First-principles data

compound, symmetry, system, functional, remark, result
Si22C22O33H66 model of organosilicate glass (SiCOH) with a methyl-to-silicon ratio of 1, -, "reaction Si-O + H2 → Si-H + H-O of one molecule with one Si-O bond, lowest value found among bonds of this type", r2SCAN+rVV10, "barely checked against measurements; the glass is a bond-switching model; probably about 0.2 eV too low, to judge by coupled cluster on molecules", transition-state energy (relative to the free gas and the empty glass) 2.45 eV
first-order saddle point on the gas-phase ligand-exchange pathway from SiHCl3 + BCl3 to SiCl4 + BHCl2, -, singlet PES, ωB97X-D3(BJ), -, Si-H distance (breaking bond) 1.63 Å; Si-H Mayer bond order (breaking bond) 0.50; B-Cl distance (breaking bond) 1.89 Å; B-Cl Mayer bond order (breaking bond) 0.88; Si-Cl distance (forming bond) 2.40 Å; Si-Cl Mayer bond order (forming bond) 0.55
clean W(110) single-crystal surface, -, "ordered monolayer of the thiol C10H5F17S (R-SH → RS* + ½ H2, R = 1H,1H,2H,2H-perfluorodecyl)", rev-vdW-DF2, this kind of calculation missed its lab check, "packing density with the lowest energy per molecule (out of 2.36, 2.83 and 3.54) 2.36 molecules/nm²"
N4 Si3, -, "recoiling N atom, beta-Si3N4 lattice, 182 atoms, 0 K, site with 3 Si nearest neighbours and on no triad axis, knock-on direction ca. 3° off [11-20], at 60° to an outgoing bond vector, extrapolating to pass 1.4 Å from an N site after 2.5 Å", r2SCAN molecular dynamics, -, farthest excursion of the struck atom (after a recoil of 11.9 eV) 1.56 Å; farthest excursion of the struck atom (after a recoil of 14.3 eV) 1.78 Å; farthest excursion of the struck atom (after a recoil of 17.2 eV) 2.57 Å; farthest excursion of the struck atom (after a recoil of 20.6 eV) 3.31 Å; farthest excursion of the struck atom (after a recoil of 22.6 eV) 3.72 Å; farthest excursion of the struck atom (after a recoil of 24.8 eV) 5.13 Å
magnesium-doped wurtzite ZnO (50% of cation sites), -, "(0001) layer biaxially strained by -2%, one Zn24Mg24O48 quasirandom cell, no configurational averaging", r2SCAN+rVV10, not checked against measurements, static permittivity perpendicular to c (at fixed strain) 6.52; static permittivity along c (at fixed strain) 7.25
Rh(cod) adsorbed on Rh(111) precovered with 4.0 N per nm², -, "1.01 nm² cell, cod: 1,5-cyclooctadiene", rev-vdW-DF2, this method missed its lab check on clean surfaces, "formation energy (against Rh(s), CH4(g) and H2(g)) 6.45 eV; change in adsorption energy from the clean surface (positive if weaker) -0.29 eV"
Ir on Pt's site beside a vacancy of S in free-standing monolayer 1T-PtS2, -, -, hybrid DFT (HSE06), -, most stable charge with Fermi level in mid gap 0.00 e; highest stable charge 1 e; lowest stable charge -1 e
a free-standing (101) film of 8 cation layers cut from polar orthorhombic (Pca21) ZrO2, -, "polar axis c, 1×2 cell, with 3 × (OH⁻ added on the positive face and H⁺ added on the negative face) per 74 Å² cell", r2SCAN on r2SCAN+rVV10 geometries, not checked against measurements; includes the effect of the field from its faces' net charge, "excess energy per surface area (mean of both faces, relative to the crystal and free H2O at 0 K) 1.075 J/m²; energy relative to the bulk monoclinic (P21/c) phase and free H2O at 0 K 360.9 meV per cation; energy change from the bare film (per pair of charges put on the faces, taking up H2O, negative if favorable) -2.550 eV"
A-type La2O3, -, "complex formed by nitrogen on the oxygen site and germanium on the lanthanum site, charge +2, at a 4-fold site of O, C1 symmetry, local vibrational mode: the highest of 3 found about its light atoms, an asymmetric O-N-Ge stretch", DFT (r2SCAN), further local modes may be missing, share of the mode's kinetic energy (on the defect's N) 0.64; share of the mode's kinetic energy (on an O 1.51 Å from the defect's N) 0.32; share of the mode's kinetic energy (on a Ge 1.85 Å from the defect's N) 0.03; angle of the motion from the c axis (for the defect's N) 50 degrees
O vacancy near the interface of orthorhombic Hf0.5Zr0.5O2(100) on amorphous SiO2, -, "1.8 Å into the amorphous SiO2 from interface 1, total charge 0, reaction: Si-Si + H2 → Si-H + H-Si", r2SCAN+rVV10, one path at one site in one model; not checked against measurements, forward barrier 2.35 eV
Si-terminated IrSi(011) slab (axes b < a < c) carrying adsorbed CH4, -, -, detailed balance with unit sticking on r2SCAN+rVV10//rev-vdW-DF2, the same calculation in rev-vdW-DF2 missed its lab check on binding energies, log10 of the desorption rate constant in s⁻¹ (200 °C) 10.8; log10 of the desorption rate constant in s⁻¹ (300 °C) 11.0; log10 of the desorption rate constant in s⁻¹ (400 °C) 11.0
the gas-phase reaction GeH3(NMe2) → GeH3 + NMe2, -, -, a collision-limit estimate on CCSD(T)//PBE0-D3(BJ), not checked against measurements, log10 of an upper bound on the high-pressure rate constant in s⁻¹ (200 °C) -14.6; log10 of an upper bound on the high-pressure rate constant in s⁻¹ (300 °C) -8.8; log10 of an upper bound on the high-pressure rate constant in s⁻¹ (400 °C) -4.8
gas-phase reaction Ti(CH3)2Cp2 → TiCp2 + C2H6, -, -, RPBE//PBE0-D3(BJ), the same calculation in ωB97M-V missed its lab check on main-group barriers; the products need a change of spin, activation enthalpy at 298 K (one step) 155.1 kJ/mol
hydroxylated (-111) surface of monoclinic HfO2 with 2.3 terminal and 2.3 bridging OH groups per nm², -, "Hf atom (in C6H18HfN3; bonded to 3 N, and to 2 O of the surface) of the adsorbed product of the step O-H* + HfCp(NMe2)3 → O-Hf(NMe2)3* + CpH, adsorption density 0.76 nm⁻²", HSE06 ΔSCF on r2SCAN+rVV10 geometries, "its lab check passed, but had no case like this; the product may have lower forms; less sure for a transition metal in a compound", core-level Hf 4f7/2 binding-energy shift (relative to the substrate's own line) -0.71 eV
decomposition of adsorbed Ir(CH2CHCH2)(CO)3 to adsorbed Ir(CO)3 and adsorbed CH2CHCH2 on the Ir(111) surface, -, -, harmonic transition-state theory on optB88-vdW//rev-vdW-DF2, the same calculation in rev-vdW-DF2 missed its lab check on barriers; it probably has a faster way to split, "log10 of the backward rate constant in s⁻¹ (300 °C, per site at unit coverages) 0.6; log10 of the reaction probability per collision from the gas (300 °C) 0.0"
the gas-phase dissociative ionization e⁻ + SiF2(NHMe) → SiF2⁺ + NHMe + 2 e⁻, -, -, CCSD(T)//ωB97X-D3(BJ), not checked against measurements, thermochemical threshold energy at 0 K 13.04 eV
otherwise H-covered Ge(110), -, "band of the symmetric C-H stretch of CH3 bonded to Si (one mode per cell) at the reacting site after the step SiH3CH3(g) → SiH2CH3* + H* (at two bonded surface atoms (bare Ge and bare Ge)), 1.4 nm² cell", rev-vdW-DF2, the product may have lower forms, harmonic wavenumber 2939 cm-1
tetragonal Al3 Nb1, "I4/mmm, #139", "randomly placed Al vacancies, 12.0 point defects per 100 sites of the D0₂₂ lattice, corresponding to 16% of the aluminum sites", DFT-PBEsol, "the lattice partly rebuilt itself on relaxing; a cell changed shape, which a film might not allow; not fully relaxed", "root-mean-square displacement of the atoms from their lattice sites 0.49 Å; largest principal strain against the perfect crystal at equal volume (in any cell, uncertain by up to 2 points) 4.1 %"
gas-phase dissociative electron attachment e⁻ + NHEt → NEt + H⁻, -, parent molecule: ethylaminyl radical, CCSD(T)//ωB97X-D3(BJ), not checked against measurements, thermochemical threshold energy at 0 K 2.91 eV
reaction O2* → 2 O* on Mo/Si-terminated tetragonal MoSi2(110), -, -, rev-vdW-DF2, this method missed its lab check; it probably has a faster way to split; the saddle is mainly another motion than the bond's breaking, activation barrier from the adsorbed reactant 0.12 eV; energy of the transition state relative to the gas-phase reactant -2.68 eV
amorphous In-Ga-O with In:Ga = 2:1, -, "In atom (bonded to 5 O at 2.04 to 2.22 Å), undefected host, quenched structure no. 1", r2SCAN with semicore states, "such values missed their lab check, which had only other elements; a learned potential made the glass", quadrupole coupling C_Q of ¹¹⁵In -131 MHz
[In(C2H3N3)(H2O)5]3+ cation in aqueous media, -, "octahedral, singlet, ligand bound by 1 ring N, protonated at ring N; ligand, in any protonation state: 1,2,4-triazole", ωB97M-V/SMD//B3LYP-D4 with no outer waters, -, HOMO energy -11.059 eV; LUMO energy (may be a diffuse state) -0.117 eV; continuum solvation energy -1783.0 kJ/mol; dipole moment (about the center of mass) 6.02 D
"one Li atom on free-standing pristine monolayer 1H-MoS2, at 2% biaxial tension", -, -, r2SCAN+rVV10, this method missed its lab check; the saddle is unconfirmed, energy relative to the free atom (at the transition state for passing through) 1.62 eV; energy relative to bulk Li (at the transition state for passing through) 3.24 eV
zinc-blende AlAs, F-43m, "interstitial Cu, charge +1, no free-carrier scattering, 1e20 defects/cm³", r2SCAN + T-matrix and Boltzmann transport, this method missed its lab check on dopants that give free carriers; the defect's scattering is probably a little low, lattice thermal conductivity at 300 K (free paths limited by boundaries to 20 nm) 6.78 W/(m K); lattice thermal conductivity at 300 K (free paths limited by boundaries to 100 nm) 13.5 W/(m K); lattice thermal conductivity at 300 K (free paths limited by boundaries to 1000 nm) 22.3 W/(m K)